Simulation summary

Q: What does DFT (PBEsol) give for the band of the O-H stretch of weakly hydrogen-bonded OH bonded to Si (2 modes per cell) at the reacting site after the step O-H* + O-MoCl4* → (O)2MoCl3* + HCl (earlier: MoCl5 binds at O-H and loses Cl as HCl) on amorphous SiO2 surface carrying 4.1 × 10¹⁴ OH/cm² (A_cell = 1.5 nm²) (remark: one small patch, and a learned potential made the glass; the product may have lower forms)?
A: The mean bond distance of the stretching bonds is 0.983 Å.

Q: What does r2SCAN+rVV10 give for the band of the Ru-C stretch of CH bonded to two C and Ru (the higher in wavenumber of 2 such; one mode per cell) at the reacting site after the step Si-H* + RuCp2 → Si-Ru(C5H5)* + CpH on H-terminated Si(100)-(2×1) (one H per dimer atom) (A_cell = 1.2 nm²) (remark: the product may have lower forms)?
A: The mean bond distance of the stretching bonds is 2.167 Å, the longitudinal Cartesian force constant between the bonded atoms is 6.9 eV/Å² and the fraction of the band's vibrational character from the assigned motion is 64 %.